Calculated properties

compound, case, functional, MoBr kinetic energy perpendicular to the surface at 16.59 fs [eV], MoBr kinetic energy perpendicular to the surface at 34.85 fs [eV], MoBr kinetic energy perpendicular to the surface at 54.97 fs [eV], MoBr kinetic energy perpendicular to the surface at 77.32 fs [eV], MoBr kinetic energy perpendicular to the surface at 101.84 fs [eV], MoBr kinetic energy perpendicular to the surface at 132.19 fs [eV]
"initially bare Mo(110), then modified (added Br: 1.2 per nm²)", "recoil ejection of MoBr from the surface, kick along the outward normal to the group MoBr as a whole with ligands that it shared with its neighbours, which has 10 Mo-Mo and 2 Br-Mo bonds to the surface and whose Mo lies 2.09 Å below the highest atom, 0.84 nm² cell at 0 K, one trajectory after a recoil of 9.467 eV", r2SCAN molecular dynamics, 8.42, 6.80, 5.19, 3.99, 2.91, 1.88